First-principles data

Crystal; Symmetry; Case; Method; Remark; Result
Cd2SeCl2; P3m1; -; r2SCAN+D4; -; total magnetic moment per atom 0.00 μB/atom
BaAgSb; P63/mmc; -; r2SCAN+rVV10; without LO-TO splitting; ω_max(Γ) 147 cm⁻¹
LiTa3Au2H4; P4/mmm; -; DFT-r2SCAN; -; atomic volume 11.0 Å³ per atom
KSbO2; C2/c; -; DFT-HSE06; -; computed minimum direct energy gap 2.93 eV
La3BeCl3; Pm-3m; -; r2SCAN+rVV10; -; atomic volume 28.7 Å³ per atom
HfTe; P4/nmm; -; linear response in PBEsol; -; electron-phonon coupling constant 0.64
YSbF6; Pm; -; DFT-r2SCAN; -; "hydrostatic piezoelectric strain constant 11.3 pC/N; maximum shear piezoelectric coefficient 43.5 pC/N; k²_max (thickness-shear mode) 15.2 %"
ZrCl4; P21/c; -; r2SCAN+rVV10; -; total magnetic moment per atom 0.00 μB/atom
ScZrN2; R-3m; -; DFT-r2SCAN; -; 300 K resistivity of 8-nm-wide square nanowires calculated with the r²SCAN functional 26.3 uOhm cm
Ta4VRu3; P4/mmm; -; r2SCAN+rVV10; -; "density ρ 14.48 g/cc; E_coh 7.69 eV/atom; density of states at the Fermi energy 0.55 per eV per atom"
GeBrCl; Pnma; -; r2SCAN+rVV10; -; ΔEf -0.71 eV/atom
fluorite PaO2; -; -; phonons alone in PBEsol, at 300 K; -; electronic mean free path ℓ at T = 300 K 3.7 nm
K2AgNbO4; Amm2; -; DFT-r2SCAN; -; "density ρ 4.41 g/cc; E_compound − E_competing phases 27 meV/atom; E_coh 4.86 eV/atom"
Cu2Al3; P-3m1; -; DFT-r2SCAN; -; "total solar absorptance of a smooth, flat surface 37 %; plasmonic quality factor −ε1/ε2 at 800 nm 0.00; reflectivity R(λ = 800 nm) 60 %; visible light transmittance of a film 10 nm thick 16 %; polarised reflectance contrast ΔR at 800 nm 13 points"
SrMg2Ga2N4; Cm; -; DFT-r2SCAN; -; static dielectric constant ε0 15.9
ScSiAsSe2; Pmn2_1; temperature: 300; Boltzmann equation in PET-OMAD (on a structure that the potential relaxed and DFT didn't); -; "Tr(κL)/3 at 300 K (BTE, ML interatomic potential) 5.90 W/m-K; κph at 300 K along the most thermally conductive direction, from the BTE using a machine learning potential (MLP) 9.20 W/m-K; lowest principal lattice thermal conductivity (LTC) at 300 K from a phonon BTE calculation with a machine learning potential (MLP) 2.50 W/m-K; MLIP-based Boltzmann-transport lattice thermal conductivity anisotropy (highest/lowest direction) at 300 K 3.65; κL,avg (300 K, isotopically pure, BTE, MLIP) 6.10 W/m-K; MLIP-BTE average phonon linewidth normalized by frequency at 300 K 1.1 %"